Task: estimate the B2GP-PLYP-D3(BJ)//ωB97X-D3(BJ) result for the reaction CHF₂CF₂(g) + e⁻ → CHF₂CF⁺(g) + F⁻(g) + e⁻ (parent molecule: 1,1,2,2-tetrafluoroethyl radical) (remark: not checked against measurements).
Answer: thermodynamic threshold (T = 0 K) 11.40 eV